Computed values

HfTiSi4 in F222, neutral Si vacancy (14-fold site), 36-atom cell by r2SCAN => average outward movement of the atoms coordinating the defect site -0.033 angstrom, maximum host-atom displacement 0.350 angstrom
1T-VSe2 in P-3m1, Sb substituting for Se, 1 in 18 by r2SCAN+D3(BJ) (remark: doubtful: it includes the strain energy of another functional's geometry) => energy of substitution 1.49 eV
Sc2RuCo in P4/mmm, (110) surface, 4.4 Å film by r2SCAN => mean nearest-neighbour distance 2.518 angstrom, film thickness (nucleus to nucleus) 2.528 angstrom, shortest interatomic distance d_min 2.471 angstrom
TaWMo2Se8 in Cm, monoclinic by r2SCAN => electronic DOS in a window of about ±0.4 eV centered on the Fermi energy 0.298 states/eV per atom
ordered Mg0.875Zn0.125 in P3m1, trigonal, neutral vacant Mg site (Va_Mg) (site 3 of 3), 72-atom cell, Mg-rich by AM05 (remark: doubtful: it includes the strain energy of another functional's geometry) => E_form 0.87 eV
P2S7 in P-1, Sb substituting for S (site 3 of 7), 1 in 28 by r2SCAN+D3(BJ) => total spin moment per cell 1 Bohr magnetons, maximum atom-resolved spin moment 0.303 Bohr magnetons
Zn6SiGe2O12 in P1, triclinic by r2SCAN => one-third of the trace of the high-frequency dielectric tensor 3.181, long-wavelength refractive index n∞ averaged over polarisation directions 1.784
SrSn2Te3 in P-3m1 by PET-OMat-S (machine-learned potential) => elastic constant C44 34.56 GPa, Poisson's ratio (Voigt–Reuss–Hill average) 0.249, polycrystalline longitudinal sound velocity 3.418 km/s, isotropic aggregate VS 1.975 km/s, Debye temperature from elastic constants 199.8 K